r²SCAN+rVV10 gives wurtzite AlN containing 16.7 at.% indium relative to total cations ((0001) film at +3% biaxial strain, one quasi-random Al40In8N48 cell, single domain) (remark: this method missed its lab check) an effective thin-film piezoelectric coefficient d33,f (substrate-clamped, along the surface normal) of 6.86 pm/V.

transition-state theory on r²SCAN+rVV10 predicts that the reaction HfCp(NMe2)3 → Hf(C5H5)(NMe2)2* + NMe2* (HfCp(NMe2)3 = (cyclopentadienyl)tris(dimethylamido)hafnium) at a full inhibitor layer of thiophene (bound by thiophene → C4H4S*; 2.5 per nm²), less one molecule per cell, on bare (0001) face of ruthenium (1.57 nm² cell, gas at 10 Pa) (remark: not checked against measurements; no saddle was found; the product can fall back, so it assumes a further step that takes 1 s; the products lie above the transition state; with estimated vibrations) has a common logarithm of the net per-site reaction rate in s⁻¹ at 150 °C, competition from other reactions ignored of -15.0, a common logarithm of the net per-site reaction rate in s⁻¹ at 250 °C, competition from other reactions ignored of -16.0 and a common logarithm of the net per-site reaction rate in s⁻¹ at 350 °C, competition from other reactions ignored of -16.7.

dielectric-dependent range-separated hybrid r²SCAN gives Si on W's site in free-standing monolayer WSi2N4 an equilibrium charge state at midgap of -1 e, a most positive stable charge state of 1 e and a lowest thermodynamically stable charge state of -2 e.

PBEsol on r²SCAN+rVV10 geometries gives a Pbcn HfO2 (110) slab in vacuum (4 cation layers) (indexed on a 4.9 × 5.7 × 5.2 Å cell, with 3 H2O taken up on each face per 39 Å² cell) (remark: the same calculation in r2SCAN+rVV10 missed its lab check) an E_surf (mean of both faces, relative to the crystal and free H2O at 0 K) of -0.4 J/m^2 and an E_ads per H2O on the clean slab (negative if exothermic) of -1.486 eV.

rev-vdW-DF2 gives AlCpI adsorbed on Al-terminated γ-TiAl(110) (remark: this method missed its lab check) a formation energy referenced to solid Al and gas-phase CH4, HI and H2 of 3.13 eV.

rev-vdW-DF2//r²SCAN+rVV10 predicts that the reaction C4H7O* + H2O → butanal + OH* at a full inhibitor layer of butanal (bound by butanal → C4H7O* + ½ H2; 4.0 per nm²) on bare W(110) (1.48 nm² cell) (remark: r2SCAN+rVV10 missed its lab check on layers' densities and losses; a higher saddle may lie on the way) has an activation barrier relative to the adsorbed state of 1.39 eV and an apparent activation energy relative to the separated reactants of 0.76 eV.

DFT (r2SCAN) gives an O atom (bonded to 1 In, 1 Ga and 1 Zn at 1.82 to 2.03 Å) in non-crystalline InGaZnO4 formed by cooling at 3 kelvin per picosecond (defect-free, quenched sample 2) (remark: such values missed their lab check; a learned potential made the glass) a C_Q (e²qQ/h) of ¹⁷O of 5.42 MHz and an EFG asymmetry parameter η of 0.37.

B2GP-PLYP-D3(BJ)//ωB97X-D3(BJ) gives the gas-phase ion-pair formation e⁻ + SiH3(NEt2) → SiH2(NEt2)⁺ + H⁻ + e⁻ (remark: not checked against measurements) a minimum energy thermochemically required for the reaction at 0 K of 9.21 eV.